{"formula": "6H-zinc monosulfide (10-10)", "sg": "P63mc, #186", "case": "film 4.4 angstroms in thickness", "xc": "LDA", "computed smallest valence-to-conduction band gap at the same k-point [eV]": 0.519, "lab value": "bulk ZnS (6H, P63mc): band gap 3.84 eV"}
{"formula": "Pb3ZrTi2O9", "sg": "Cm", "case": "neutral Pb-on-Ti antisite (5-fold site), 30-atom cell, from the pure elements", "xc": "GGA-PBE", "remark": "doubtful: it includes the strain energy of another functional's geometry", "energy of formation [eV]": 8.77}
{"formula": "BiSbS2I2", "sg": "Pmc21, #26", "case": "Sn replacing Bi (SnBi), 1 out of 4", "xc": "HSE", "computed largest spacing between adjacent energy levels near the Fermi level [eV]": 1.698, "computed electronic gap between occupied and empty levels [eV]": 0.000}
{"formula": "MgZnO2", "sg": "R-3m", "case": "(11-20) surface, 4.6 Å film", "xc": "GGA-PBE", "E_vac − E_VBM [eV]": 4.35}